(102)-oriented RuReO₄ surface (space group Pnc2, No. 30) by r²SCAN → surface energy σ 1.64 J/m^2
Mn₃AlB (space group Pm-3m, No. 221) by r²SCAN → enthalpy of formation -0.17 eV/atom
Cu₄Mn₃FeIn₈O₂₀ (space group Pmm2, No. 25) by r2SCAN+U → spin-spiral energy gain over the lowest collinear state 2.2 meV per magnetic atom, spin-spiral turn angle between the closest neighbors that turn, measured from collinear alignment 88 degrees
Ga₆B (space group P1, No. 1) by r²SCAN → mean atomic volume 17.6 Å³/atom
Nb₆InBi (space group Pm-3, No. 200) by r2SCAN+rVV10 → volumetric mass density 9.72 g/cm^3, cohesive energy 5.79 eV/atom, density of states at the Fermi energy 1.356 per eV per atom
Ag₃VO₄ (space group Pna2₁, No. 33) by HSEsol → enthalpy of formation -1.11 eV/atom
Cr₂SnSe₅ (space group Fddd, No. 70) by r2SCAN+rVV10 → magnetic moment 0.00 μB per atom
Ti₂ReCo (space group Fm-3m, No. 225) by r²SCAN → enthalpy of formation -0.45 eV/atom
Li₂MgTc₂O₆ (space group P2₁, No. 4) by r²SCAN → mean atomic volume 10.3 Å³/atom
BaCo₂O₃ (space group Fdd2, No. 43) by r2SCANh → largest local moment 2.37 μ_B, saturation magnetisation μ_0M_s 0.00 T, ferromagnetic stabilization energy relative to the lowest competing magnetic order -63 meV per magnetic atom
PbSnTe2 (space group Fd-3m) by r2SCAN+rVV10 → volumetric mass density 7.32 g/cm^3, signed distance to the hull of all other phases (positive above) 5 meV/atom, cohesive energy 3.28 eV/atom
YAuRu₂O₆ (space group P4/nbm, No. 125) by r²SCAN → mean atomic volume 11.6 Å³/atom
BaMgTe₂ (space group Fdd2, No. 43) by HSE06 → enthalpy of formation -1.47 eV/atom
ZrCoSi (space group P4/nmm, No. 129) by r²SCAN (remark: the magnetic order is undecided) → largest local moment 0.44 μ_B, saturation magnetisation μ_0M_s 0.00 T, magnitude of the spin polarisation of the Fermi-level density of states 0.00 %, ferromagnetic stabilization energy relative to the lowest competing magnetic order -0.9 meV per magnetic atom
AlHfO₂(BO₃) (space group Cc, No. 9) by r²SCAN → volumetric mass density 6.05 g/cm^3, signed distance to the hull of all other phases (positive above) 35 meV/atom, cohesive energy 7.04 eV/atom
(101)-oriented Cu₃AsTe₄ surface (space group Cm, No. 8) by r2SCAN+rVV10 → surface energy σ 0.40 J/m^2
Tl₂WO₆ (space group P2/c, No. 13) by r²SCAN → magnetic moment 0.00 μB per atom
Mn₅Al₂Si₃ (space group P4/mmm, No. 123) by r²SCAN → volumetric mass density 5.48 g/cm^3, signed distance to the hull of all other phases (positive above) 106 meV/atom, cohesive energy 3.98 eV/atom, density of states at the Fermi energy 0.38 per eV per atom
CuNiO2 (space group I41/amd) by HSE06 fit to orders, Monte Carlo (remark: classical, and 610 K with the quantum factor) → antiferromagnetic ordering temperature T_N by HSE06 total-energy mapping 247 K
Si4C2ON2 (space group Pnma) by r²SCAN → bulk modulus 124 GPa
MgBe₄C₂HF (space group P6₃mc, No. 186) by HSE06 → calculated direct gap Eg^dir 1.32 eV
LaF (space group I41/amd) by r2SCAN+rVV10 → calculated band gap Eg 0.00 eV
Ti5VNi4 (space group P4/m) by r²SCAN → mean atomic volume 13.8 Å³/atom
SrC3 (space group P21/c) by r2SCAN+rVV10 → volumetric mass density 3.38 g/cm^3, signed distance to the hull of all other phases (positive above) -6 meV/atom, cohesive energy 6.41 eV/atom, density of states at the Fermi energy 0.12 per eV per atom
(10-10)-oriented InMo₃S₃ surface (space group P6₃/m, No. 176) by r2SCAN+rVV10 → workfunction 4.13 eV
FeInO₂F₂ (space group I4₁md, No. 109) by r²SCAN → enthalpy of formation -2.10 eV/atom
CdGaMoO₄ (space group R3m, No. 160) by r2SCAN+U → enthalpy of formation -1.80 eV/atom
BaV₃Au (space group C2/m, No. 12) by r²SCAN (remark: the magnetic order is undecided) → magnetic moment 0.00 μB per atom
In₂SiSe₅ (space group Pnnm, No. 58) by r2SCAN+rVV10 → volumetric mass density 4.73 g/cm^3, signed distance to the hull of all other phases (positive above) 22 meV/atom, cohesive energy 3.54 eV/atom
Mg2SbSe3Br (space group P-3m1) by r2SCAN+rVV10 → volumetric mass density 3.90 g/cm^3, signed distance to the hull of all other phases (positive above) 181 meV/atom, cohesive energy 3.21 eV/atom
S (space group I222, No. 23) by QSGW with the vertex → fundamental gap from vertex-corrected quasiparticle self-consistent GW 4.15 eV, smallest direct gap in vertex-corrected quasiparticle self-consistent GW 4.33 eV [expt.: S (native sulfur, Fddd): band gap 2.6 eV (approximate)]
(100)-oriented Be₄BP surface (space group Pnma, No. 62) by r²SCAN → surface energy σ 1.22 J/m^2